Simulation summary

[r²SCAN+rVV10] triclinic (C4H8N10)Cl2·2H2O in #2: single-crystal elastic constant C45 = 5.9 GPa, single-crystal elastic constant C46 = 3.3 GPa, single-crystal elastic constant C56 = 1.9 GPa
[r²SCAN+rVV10] orthorhombic Ba2InLaTe5 in #36: single-crystal elastic constant C44 = 13.8 GPa, single-crystal elastic constant C55 = 29.3 GPa, single-crystal elastic constant C66 = 17.9 GPa
[r²SCAN] V12CuGe3 in Pmmm: single-crystal elastic constant C44 = 65.8 GPa, single-crystal elastic constant C55 = 75.1 GPa, single-crystal elastic constant C66 = 67.1 GPa
[r²SCAN] monoclinic As6Ge6Na in #12: single-crystal elastic constant C11 = 56.8 GPa, single-crystal elastic constant C12 = 29.1 GPa, single-crystal elastic constant C13 = 14.7 GPa, single-crystal elastic constant C22 = 71.7 GPa, single-crystal elastic constant C23 = 12.1 GPa, single-crystal elastic constant C33 = 33.4 GPa
[r²SCAN+rVV10] triclinic C14H22CoN4O10 in #2: single-crystal elastic constant C11 = 21.4 GPa, single-crystal elastic constant C12 = 14.3 GPa, single-crystal elastic constant C13 = 11.9 GPa, single-crystal elastic constant C22 = 40.2 GPa, single-crystal elastic constant C23 = 13.4 GPa, single-crystal elastic constant C33 = 37.8 GPa
[r²SCAN] monoclinic CsNbO3 in #14: single-crystal elastic constant C46 = 2.9 GPa
[r²SCAN] Zr3ZnN in Cmcm: single-crystal elastic constant C11 = 271 GPa, single-crystal elastic constant C12 = 102 GPa, single-crystal elastic constant C13 = 76.1 GPa, single-crystal elastic constant C22 = 207 GPa, single-crystal elastic constant C23 = 89.4 GPa, single-crystal elastic constant C33 = 263 GPa
[r²SCAN] tetragonal As4Ta5 in #87: single-crystal elastic constant C11 = 216 GPa, single-crystal elastic constant C12 = 121 GPa, single-crystal elastic constant C13 = 81.6 GPa, single-crystal elastic constant C33 = 237 GPa, single-crystal elastic constant C44 = 101 GPa, single-crystal elastic constant C66 = 86.3 GPa